Simulation summary

At the PBEsol level, rhombohedral HfTi2Cr2N5 (hafnium titanium chromium nitride) (space group R3m) shows a net moment of 0.41 μB/atom.
At the PBEsol level, Pt3Co3Al2 (space group Pmmm) shows a net moment of 0.58 μB/atom.
Experiment gives HoAl2 (Fd-3m) a saturation moment per atom of 3.05 μB. At the SCAN+rVV10 level, MgCu2-type HoAl2 (remark: not the ground state; doubtful: the cells may differ in a second way, such as a distortion that only some of them made, so their differences needn't come from the stated change) shows a net moment of 1.33 μB/atom.
At the LDA+SOC level, tetragonal UPdAs2 (uranium palladium arsenide) (space group P4/nmm) shows a net moment of 0.21 μB/atom.
According to HSE06, orthorhombic Ru-Co-Ni compound RuCo3Ni2 (space group Amm2) has a net moment of 1.43 μB/atom.
According to PBEsol+SOC, hexagonal AgMnS2 (silver manganese sulfide) (space group P6_3/mmc) (at the lattice parameters of AgNiS2) has a net moment of 0.51 μB/atom.
At the PBEsol+SOC level, 2H-cuprous chromite (parallel spins) shows a net moment of 0.75 μB/atom.
According to MVS, orthorhombic Mn3CdO4 (manganese cadmium oxide) (space group Pmmm) (at the lattice parameters of Mg3CdO4) has a net moment of 1.88 μB/atom.
At the HSE06 level, trigonal Ti2Si2CrC5 (space group P3m1) shows a net moment of 0.20 μB/atom.
At the LDA (VWN) level, tetragonal Co-Pt-Pd compound Co2PtPd (space group P4/mmm) ((100)-layered antiferromagnetic order) shows a net moment of 0.00 μB/atom.
According to r2SCAN+rVV10, trigonal Mo3VS2Se6 (space group P3m1) has a net moment of 0.08 μB/atom.
According to PBEsol, tetragonal Co2FeB2 (cobalt iron boride) (space group P4/mbm) has a net moment of 0.44 μB/atom.
According to r2SCAN, Fe6Cu3PdNi2 (space group P4/mmm) (-2.25% biaxial strain in the (001) plane) has a net moment of 1.58 μB/atom.
At the r2SCAN level, Ca2CoTeO6 (space group P21/c) (spins alternating (001) planes) shows a net moment of 0.00 μB/atom.
When unstrained Co2B (Al2Cu type, I4/mcm) is measured, the saturation moment per atom is 0.507 μB (bulk magnetic measurements). At the r2SCAN level, tetragonal Co2B (dicobalt boride) (space group I4/mcm) (biaxially strained by -1.2% in the (001) plane) shows a net moment of 0.87 μB/atom.
At the optB88-vdW level, monoclinic HfZr2VTe8 (hafnium zirconium vanadium telluride) (space group P2/m) shows a net moment of 0.12 μB/atom.
According to HLE16, orthorhombic CrRuP (chromium ruthenium phosphide) (space group Pnma) (biaxially strained by +1.6% in the (001) plane) has a net moment of 0.00 μB/atom.
According to PBE0-1/3, triclinic C12H14MnN4O14 (space group P-1) has a net moment of 0.11 μB/atom.
According to PBEsol, rhombohedral holmium oxyfluoride has a net moment of 1.33 μB/atom.
Experimentally, Sr2IrO4 (I41/acd) has a saturation moment per atom of 0.0071 μB (polycrystal, 5 K, weak ferromagnet, value at 70 kOe, magnetometry). At the PBEsol level, monoclinic Sr2IrO4 (distrontium iridium tetroxide) (space group P2/m) shows a net moment of 0.14 μB/atom.
At the PBEsol level, orthorhombic V-Al-Fe compound V2Al5Fe (space group Cmmm) (P = 5 GPa) shows a net moment of 0.52 μB/atom.
At the LDA level, monoclinic LiMnI4 (lithium manganese iodide) (space group P2/m) shows a net moment of 0.67 μB/atom.
At the PBEsol+SOC level, tetragonal Sc2FeZn4Ge2 (scandium iron zinc germanide) (space group I4/mmm) shows a net moment of 0.20 μB/atom.
According to v2-sregTM, SrCoGaO6 (space group P312) has a net moment of 0.44 μB/atom.